Calculated properties

compound  case  functional  remark  log10 of the forward rate constant in s⁻¹ at 200 °C  log10 of the forward rate constant in s⁻¹ at 300 °C  log10 of the forward rate constant in s⁻¹ at 400 °C  log₁₀(k_−1/s⁻¹), reverse step, per site with θ = 1 for each reacting adsorbate, T = 300 °C
the reaction SiH2N(C(CH3)(NCH3))(CH3)* → Me-amd* + SiH2* on Ru(0001)  Me-amd: N,N'-dimethylacetamidinate  harmonic transition-state theory on r2SCAN+rVV10//rev-vdW-DF2  the same calculation in rev-vdW-DF2 missed its lab check on barriers  10.2  11.0  11.5  7.7
the reaction CH3C(C)CH3* → CH3C(C)CH2* + H* on Mo(110)  -  harmonic transition-state theory on r2SCAN+rVV10//rev-vdW-DF2  the same calculation in rev-vdW-DF2 missed its lab check on barriers  9.7  10.2  10.5  3.2